compound, space group, functional, result
magnesium nickel tin oxide MgNiSnO4, #74, r2SCAN+U, compression modulus 158 GPa
InSb2Se, #8, r2SCAN+rVV10, nearest-neighbour bond length d(Sb–Se) 2.64 angstrom; nearest-neighbour bond length d(In–Se) 2.73 angstrom; closest Sb–Sb contact distance 2.86 angstrom
CoRh3Ir4, C2/m, r2SCAN, N(E_F) 1.01 per eV per atom
OsC4O4Cl2, #15, r2SCAN+rVV10, electric field gradient V_zz at Cl 21.2 ×10²¹ V/m²; asymmetry parameter of the electric field gradient at Cl 0.08; modulus of the chlorine nuclear quadrupole coupling e²Qq/h 41.9 MHz; highest-frequency Cl NQR line 21.0 MHz
Hf-V-Fe compound Hf2VFe3, #166, r2SCAN, Hf 5d electron count per atom (filled states) 3.2; mean energy of the filled hafnium 5d states measured from the Fermi level -2.21 eV; V 3d electron count per atom (filled states) 3.9; mean energy of the filled vanadium 3d states measured from the Fermi level -2.02 eV; Fe 3d electron count per atom (filled states) 6.7; mean energy of the filled iron 3d states measured from the Fermi level -2.61 eV
Zr5MoRu4, P4/mmm, r2SCAN, bare intraband plasma frequency ħω_p 4.68 eV; minimum unscreened ħω_p over polarizations 3.67 eV; lowest plasmon frequency 11.54 eV; solar absorptance of an opaque sample 42 %; daylight transmittance of a 10 nm film 20 %; energy width ΔE of the hyperbolic window 0.00 eV
strontium lanthanum protactinium phosphide Sr2LaPaP4, #10, r2SCAN+rVV10 shifted to the HSE06 gap, refractive index along the c axis at 589 nm 3.17; real part of the refractive index for E ∥ b at 589 nm 3.52; refractive index at 589 nm normal to the bc plane 3.93
C28H24O4, P-1, r2SCAN+rVV10, average C Bader charge 0.11 e; average H Bader charge 0.06 e; average O Bader charge -1.17 e
strontium iron niobium oxide Sr3FeNb2O9, #2, r2SCAN+U, ρ_calc 5.50 g/cc
calcium zinc phosphide Ca3Zn4P2, #189, r2SCAN, calcium 3d density of states at the Fermi energy per eV per calcium atom 0.13; zinc 3d density of states at the Fermi energy per eV per zinc atom 0.005; phosphorus 3p density of states at the Fermi energy per eV per phosphorus atom 0.063
PdB2F8, #12, r2SCAN+rVV10 shifted to the HSE06 gap, long-wavelength refractive index 1.48; high-frequency dielectric constant 2.18; RI at 589 nm 1.49; birefringence Δn at long wavelengths 0.112; optical anisotropy Δn (589 nm) 0.126; Abbe coefficient 48
yttrium hafnium zirconium nitride Y3HfZr2N6, #12, r2SCAN, elastic constant C46 14.6 GPa
strontium rhodium antimonide SrRh4Sb12, #204, r2SCAN, interband ε_2 at 3 eV 23; interband ε_2 at 5 eV 8.3
magnesium zinc sulfide MgZn2S3, #44, r2SCAN, E above hull 21 meV per atom; atomization energy per atom 3.45 eV atom⁻¹; ρ_calc 3.38 g/cc
SnBaTeO6, #163, r2SCAN shifted to the HSE06 gap, direct absorption edge (α = 1 μm⁻¹) 5.26 eV; calculated offset of the absorption onset above the band gap 0.64 eV; direct absorption edge (α = 10 μm⁻¹) 5.60 eV; absorption coefficient at 589 nm from direct transitions 0.00 per μm; ideal solar conversion efficiency of a 0.5 micron thick PV cell without phonon-assisted absorption 0.0 %
CHO, P-1, r2SCAN+rVV10 shifted to the HSE06 gap, direct absorption edge (α = 1 μm⁻¹) 4.46 eV; calculated offset of the absorption onset above the band gap 0.09 eV; direct absorption edge (α = 10 μm⁻¹) 4.51 eV; absorption coefficient at 589 nm from direct transitions 0.00 per μm; ideal solar conversion efficiency of a 0.5 micron thick PV cell without phonon-assisted absorption 0.0 %